Calculated properties

Task: estimate the transition-state theory on r²SCAN+rVV10 result for the reaction PH2C(CH3)3(g) → PHC(CH3)3* + H* (dissociative adsorption; PHC(CH3)3 goes to the Ga atom and H to the As atom) at two bonded surface atoms (bare Ga and bare As) on GaAs(110) clean surface (lateral cell area of 1.35 nm²) (remark: this method missed its lab check on barriers).
Answer: log k (base 10, s⁻¹) referenced to the adsorbed state, T = 400 °C 2.7, log k (base 10, s⁻¹) referenced to the adsorbed state, T = 550 °C 4.6 and log k (base 10, s⁻¹) referenced to the adsorbed state, T = 700 °C 5.9

Q: What does r²SCAN+rVV10 give for a gain peak (mostly the antisymmetric C-H stretch of CH3 bonded to C; the higher in wavenumber of 2 such) in the infrared difference spectrum (after less before, reacting groups only, field normal to the surface, 20 cm-1 line width) of the step SiH3(NiPr2) → SiH3* + NiPr2* on Ru(0001) with no preadsorbed species (A_cell = 1.0 nm²) (remark: not checked against measurements; the product may have lower forms)?
A: The gain in integrated IR intensity per cell, taken as that of one line of matching height is 6.2 km/mol.

Task: estimate the r²SCAN result for an O atom (bonded to 2 In and 2 Zn; 2.53 Å from the defect) at an O vacancy (charge +2; the missing O was bonded to 1 In and 3 Zn; nearest metals Zn at 1.8 Å, In at 2.5 Å, Zn at 2.5 Å, Zn at 2.6 Å and In at 3.3 Å) in amorphous In-Zn oxide (In:Zn = 1:2) (remark: not checked against measurements; a learned potential made the glass; includes a lasting rearrangement of the glass; without the cell's charged background, about 0.2 eV higher per unit of positive charge; with the core hole its sign may differ).
Answer: initial-state O 1s core-level binding energy shift relative to the O average in the defect-free film 0.45 eV and O 1s binding energy shift without final-state effects, relative to the same atom in the absence of the defect 0.08 eV

Q: What does optB88-vdW//rev-vdW-DF2 give for the surface reaction Co(CH3N(CH3)CH2CHN(CH3)CH3)_ads → Co_ads + CH3N(CH3)CH2CHN(CH3)CH3_ads on Co/Si-terminated CoSi2(110) (remark: the same calculation in rev-vdW-DF2 missed its lab check)?
A: The activation barrier relative to the adsorbed reactant is 0.23 eV.

Task: estimate the r²SCAN result for a symmetric Σ7 (321)[-111] tilt grain boundary in RuAl (CsCl structure) decorated with Ti on Al sites (areal solute density 1.0 atoms/nm²) (remark: the solute's site lies off the boundary plane).
Answer: nearest-neighbor Ti-Ru distance (shortest) 2.53 Å, nearest-neighbor Ti-Al distance (shortest) 2.88 Å, Bader charge of the Ti solute 1.49 e and expansion normal to the boundary relative to the clean boundary 0.02 Å

Q: What does GGA-PBEsol give for O-vacancy-assisted migration of O-site F in cubic Y2O3 (path: the lowest for long-range travel, charge +3) (remark: the pair may not be bound; a rival form or path lies close; not checked against measurements)?
A: The migration volume ΔVm = ∂Em/∂P is 2.8 Å³, the strain derivative of the migration barrier for biaxial strain in the (001) plane (tensile positive), minimum over orientations is -116 meV/%, the strain derivative of the migration barrier for biaxial strain in the (001) plane (tensile positive), maximum over orientations is 46 meV/%, the (∂Em/∂ε)_min over orientations, uniaxial stress along [110], tension positive is -56 meV/% and the max. dE_m/dε over orientations (uniaxial stress ∥ [110], tensile ε > 0) is 22 meV/%.

Q: What does HSE06 ΔSCF on r²SCAN+rVV10 geometries give for an O atom (in C2H6O3P; bonded to C and P; one of 2 alike) of the adsorbed product of the step O-H* + PO(OMe)3 → O-PO(OMe)2* + MeOH on α-cristobalite SiO2(101) with 4.9 single silanols per nm² (coverage 0.61 per nm²) (remark: its lab check passed, but had no case like this; the product may have lower forms)?
A: The O 1s binding energy (referenced to the vacuum level of the adsorbate-free surface, calibrated to one measured line) is 539.32 eV and the O 1s relative binding energy (substrate line set to zero) is 1.37 eV.

Q: What does r²SCAN+rVV10 give for a C atom (bonded to 3 H and Si; one of 2 alike) of intact adsorbed SiMe2(NMe2)2 on bare (0001) face of beta-Si3N4 (coverage = 0.67/nm2) (remark: the surface is metastable, as it has a lower form; at best metastable, as a reacted form is lower)?
A: The C-H bond distance is 1.09 Å, the C-Si bond distance is 1.89 Å and the Δz above the uppermost heavy atom of the adsorbate-free surface is 3.9 Å.

Task: estimate the ωB97M-V/SMD//B3LYP-D4 result for the third intermediate in the aqueous cleavage of the W-O bond of WO2(OH)-OWO2OH (a cluster model of WO3) by HF2⁻ (4 further explicit waters, etchant at 1 mol/L, a path on which the metal first binds the new group; at this point: with the bond whole and a new group other than water on the metal).
Answer: Wiberg bond index (WBI) for the W-O bond to the departing group 0.24, central W atomic charge (IAO) 2.13 e and IAO partial charge of the leaving oxygen atom -0.83 e

Task: estimate the CCSD(T)//ωB97X-D3(BJ) result for the gas-phase dissociative electron attachment e⁻ + Zr(MeCp)Me → ZrMe⁻ + MeCp (remark: not checked against measurements).
Answer: minimum energy thermochemically required for the reaction at 0 K 3.89 eV

Task: estimate the HSE06 result for a near-interface Si vacancy in SiO2/Si0.75Ge0.25(110) with the Si0.75Ge0.25 strained to match Si (z = 6.5 Å into Si0.75Ge0.25, with z = 0 at interface 2, site surrounded by 2 Ge and 2 Si nearest neighbours) (remark: one site in one model).
Answer: spin-only total magnetic moment of the supercell, charge state 0 0.00 μ_B and shortest distance between neighboring atoms across the vacancy, Si-Ge, charge state 0 2.86 Å

Q: What does r²SCAN+rVV10 give for NiSi(010) (Pnma, b < a and b < c) with 7.1 N atoms per nm² adsorbed on the clean surface (A = 1.13 nm² per surface cell) (remark: a rebuilt layer, which a real surface needn't reach; the starting surface has a lower form)?
A: The mean q_Bader(N) for added N bonded to 2 Ni and 2 Si is -2.06 e, the mean N-Ni bond length for added N bonded to 2 Ni and 2 Si is 2.096 Å and the average N–Si bond distance of added N atoms bonded to 2 Ni and 2 Si is 1.721 Å.

Task: estimate the HSE06 on r²SCAN geometries result for an O atom (bonded to 2 Ga and 1 Zn; 2.28 Å from the defect) at an O vacancy with one H 2.0 Å away (charge -1; as H on metal; the missing O was bonded to 3 Ga; the metals nearest to the vacant site are Ga at 1.2 Å, Ga at 1.5 Å, Ga at 2.9 Å, Ga at 3.3 Å and Ga at 3.5 Å) in amorphous oxide of Ga and Zn in the atomic ratio 5:1 (remark: such values missed their lab check; a learned potential made the glass; metals trap two of the electrons; includes a lasting rearrangement of the glass; the sign means little, as η is near 1).
Answer: oxygen-17 quadrupolar coupling C_Q -6.12 MHz

Task: estimate the r²SCAN+rVV10//rev-vdW-DF2 result for an HEtCp molecule adsorbed on the (100) surface of iridium (EtCpH: 1-ethylcyclopentadiene) (remark: the same calculation in rev-vdW-DF2 missed its lab check).
Answer: adsorbate binding energy (negative = attractive) -3.57 eV and formation energy ΔEf with respect to gaseous CH4 and H2 4.46 eV

Q: What does PBEsol on HSE06 geometries give for a defect pair of Ca substituting for Al and Zr substituting for Al in alpha-Al2O3 in #167 (charge +2, spin 1, about C1 symmetry, nucleus: Al with 6 O at 1.80 to 2.03 Å, 1.97 Å from the atom with the most spin, mean of 2 alike)?
A: The aluminum-27 nuclear quadrupole coupling eQV_zz/h is 4.92 MHz and the local spin population from Voronoi analysis is -0.005 electrons.

Q: What does r²SCAN+rVV10 on rescaled r²SCAN geometries give for vacancy-trapped nitrogen in cubic Ag in #225 (nitrogen uptake from NH3 with H2 evolution, at a site bordered by 5 Ag, counting the cost of creating the vacancy) (remark: not checked against measurements; a site further from the vacancy may bind it more)?
A: The energy of solution ΔE_sol (ZPE not included) is 4.89 eV and the solution energy E_sol with r²SCAN ZPE is 4.43 eV.

Q: What does r²SCAN+rVV10//rev-vdW-DF2 give for SiH2CH3 adsorbed on Si-terminated NiSi2(111) precovered with 9.5 Cl per nm² (1.15 nm² cell) (remark: the same calculation in rev-vdW-DF2 missed its lab check on clean surfaces; the surface itself rearranges; the layer rearranges into a higher form than its reference, and a lower one may exist)?
A: The formation energy E_f with respect to gaseous CH4, SiH4 and H2 is 0.80 eV and the adsorption energy penalty vs. the clean surface (positive = weaker binding) is 1.38 eV.

Q: What does rev-vdW-DF2 give for the conversion of adsorbed CCHCHCHCCHCHC and adsorbed oxygen into adsorbed CCHCHCCCHCHC and adsorbed OH on Pt(111) (remark: this method missed its lab check)?
A: The activation barrier with respect to the separately adsorbed reactants is 1.05 eV.

Q: What does PBEsol on HSE06 geometries give for a defect pair of B substituting for C and Be substituting for Si in 4H-SiC in #186 (4H polytype, charge 0, spin 1/2, on the hexagonal site of Si and the quasi-cubic site of C, about Cs symmetry, nucleus: Be with 3 C at 1.77 to 1.82 Å, part of the defect, 2.44 Å from the atom with the most spin) (remark: this charge is never the stable one; probably depends on the cell's size)?
A: The A_iso(⁹Be) is 0.81 MHz, the ⁹Be anisotropic hyperfine parameter b (A∥ = a + 2b) is -0.46 MHz, the ⁹Be quadrupole coupling constant is 1.94 MHz and the local spin population from Voronoi analysis is 0.014 electrons.

Q: What does harmonic transition-state theory on optB88-vdW//rev-vdW-DF2 give for the SiH2Cl2* → SiHCl2* + H* elementary reaction on Si-terminated IrSi ((011) facet, axes b < a < c) with an F precoverage of 10.2 per nm² (lateral cell area: 1.57 nm²) (remark: the same calculation in rev-vdW-DF2 missed its lab check on clean surfaces' barriers; the layer has a lower arrangement that the search missed; the surface itself rearranges; counts from the reactant's rearranged layer; the search may have missed a lower arrangement of the layer; may include a further rebuilding of the surface)?
A: The log10(reaction probability per collision from the gas) at 300 °C, site blocking by the layer ignored is -7.6.

Task: estimate the HSE06 result for a Si atom (bonded to 4 O at 1.60 to 1.65 Å; 1.7 Å from the defect's centre; 8.0 Å into the amorphous SiO2 from the other interface) at an O dangling bond (backed by one Si) (charge 0; spin moment 1 μB; 7.4 Å into the amorphous SiO2 from the interface) in a stack of SiO2 on Si(001) (model 4) (remark: one small model of the interface; an unsure alignment).
Answer: Si IAO charge (ground state) 1.83 e

Q: What does PBEsol on HSE06 geometries give for interstitial Si (charge 0; 6.6 Å into the amorphous Si3N4 from the interface; nearest its centre are Si at 0.0 Å, N at 1.8 Å and N at 1.8 Å) in a stack of SiO2 on the Si3N4 substrate (remark: atoms' shifts narrowly missed their lab check; one small model of the interface; includes a wider rearrangement of the stack; a bond of the stack has broken)?
A: The initial-state N 1s core-electron binding energy shift (ΔCEBE) induced by the defect on one atom lying 1.8 Å from its centre, the 3rd of 3 classes at that radius from highest to lowest value is -0.62 eV, the initial-state N 1s BE shift due to the defect for the atom with the 2nd highest of 3 distinct values 1.8 Å from its center is -0.54 eV, the defect-induced initial-state N 1s binding-energy shift for one atom 1.8 Å from the defect center (highest value among 3 site types at that distance) is -0.12 eV, the defect-induced Si 2p BE shift in the initial-state approximation (one atom, 2.4 Å from the defect center) is -0.42 eV, the defect-induced Si 2p XPS binding energy shift in the initial-state approximation for the one atom of the lower-valued of 2 types located 2.8 Å from the center of the defect is -0.66 eV and the defect-induced ΔEB(Si 2p) (initial state, one atom 2.8 Å from the defect center, higher of 2 distinct values there) is -0.05 eV.

Q: What does rev-vdW-DF2 give for crystalline W(C5H4tBu)2Cl2 (molecular crystal, space group P21, hypothetical packing copied from the Mo analogue) (remark: this method missed its lab check on differences between like compounds; this functional's sublimation energies depend on the pseudopotentials)?
A: The sublimation energy excluding zero-point and thermal contributions is 146.1 kJ mol⁻¹, the ΔH_sub(298 K) is 140.9 kJ mol⁻¹, the cohesive energy of the crystal relative to unrelaxed molecules is 167.5 kJ mol⁻¹ and the single-molecule energy change on optimisation in vacuo from the solid-state geometry is -21.4 kJ mol⁻¹.

Task: estimate the PW6B95-D3(BJ)//ωB97X-D3(BJ) result for the reactant complex of the gas-phase ligand exchange SiH2(CH3)(N(CH3)2) + Al(CH3)3 → SiH(CH3)2(N(CH3)2) + AlH(CH3)2 (calculated as a singlet) (remark: not checked against measurements).
Answer: ΔH_298 with respect to the isolated reactants -98.2 kJ mol⁻¹

Task: estimate the optB88-vdW//rev-vdW-DF2 result for Ti(CH3)Cl3 on Cl-precovered (8.8 nm⁻²) Al-terminated γ-TiAl(110) (lateral cell area: 1.37 nm²) (remark: the same calculation in rev-vdW-DF2 missed its lab check on clean surfaces; the surface itself rearranges; the layer rearranges into a lower form than its reference; an adsorbed state may be short-lived; the search may have missed a lower arrangement of the layer; may include a further rebuilding of the surface; the layer is metastable; it binds differently on the clean surface).
Answer: adsorption energy penalty vs. the clean surface (positive = weaker binding) 1.79 eV

Task: estimate the HSE06 result for Y substituting for Sn in rutile SnO2 in #136 (total magnetization (μB): 2 for q = +1, 1 for q = 0) (remark: from an extrapolated curve; such values missed their lab check).
Answer: relaxation energy in charge state +1, from the equilibrium geometry of charge state 0 1.11 eV and Huang–Rhys factor S for relaxation in charge state +1 from the geometry of charge state 0 38

Q: What does r²SCAN+rVV10//rev-vdW-DF2 give for the reaction Co(iPr-dad)2* → Co(iPr-dad)* + iPr-dad* on Co/Si-terminated CoSi(100) precovered with 3.8 I per nm² (1.56 nm² cell, iPr-dad: 1,4-diisopropyl-1,4-diazabutadiene) (remark: the same calculation in rev-vdW-DF2 missed its lab check on clean surfaces' barriers; the energy of spin polarization is rev-vdW-DF2's; the barrier may be too high, as the path starts above the reactants' lowest state; the search may have missed a lower arrangement of the layer; a lower path may have been missed; DFT didn't follow the whole path; the slab's lower magnetic state isn't used)?
A: The activation barrier relative to the adsorbed reactant is 1.44 eV.

Task: estimate the ωB97M-V//ωB97X-D3(BJ) result for the gas-phase dissociation Pt(vtms)(CO)2 → Pt(vtms)(CO) + CO (vtms: vinyltrimethylsilane) (remark: not checked against measurements).
Answer: bond dissociation energy at 0 K 1.31 eV

Q: What does r²SCAN give for an O atom (bonded to 1 In and 2 Ga; 3.54 Å from the defect) at interstitial H (charge -1; as a hydroxyl; nearest metals Ga at 2.3 Å, Zn at 2.4 Å, Zn at 2.7 Å, In at 2.8 Å and Ga at 2.8 Å) in amorphous 1:3:2 indium-gallium-zinc oxide (remark: not checked against measurements; a learned potential made the glass; metals trap two of the electrons, and in HSE06 such forms are almost never as stable as charge +1; includes a lasting rearrangement of the glass; without the cell's charged background, about 0.2 eV higher per unit of positive charge; with the core hole its sign may differ)?
A: The initial-state O 1s core-level binding energy shift relative to the O average in the defect-free film is -0.02 eV and the O 1s binding energy shift without final-state effects, relative to the same atom in the absence of the defect is 0.22 eV.

Task: estimate the r²SCAN result for cubic HfC in #225 (tensile axis ∥ [111], all other σij = 0) (remark: past the first instability in r2SCAN).
Answer: volume change at 32.5% tensile strain 22.2 %, volume change at 35% tensile strain 23.6 %, volume change at 37.5% tensile strain 25.0 % and volume change at 40% tensile strain 26.0 %

Task: estimate the HSE06 result for tetragonal P42/nmc Hf0.5Zr0.5O2 with Pr substituting 12.5% of the cation sites and charge-compensating vacancies on 3.12% of the O sites (fully relaxed, single Hf14Zr14Pr4O62 SQS) (remark: not checked against measurements).
Answer: minimum pseudocubic lattice parameter 5.139 Å, pseudocubic lattice parameter bpc, with apc ≤ bpc ≤ cpc 5.143 Å and pseudocubic long-axis length 5.187 Å

Task: estimate the B3LYP-D4/C-PCM with no outer waters result for aqueous [Ba(HO2)(OH)(H2O)6] (distorted square antiprismatic, singlet, ligand bound by 1 OH, protonated at coordinated O; ligand, in any protonation state: peroxide).
Answer: bond length from Ba to the ligand's OH 2.878 Å, length of the Ba–O(H) bond 2.619 Å, d_min(Ba–OH2) 2.792 Å and greatest barium–oxygen bond length to an aqua ligand 2.945 Å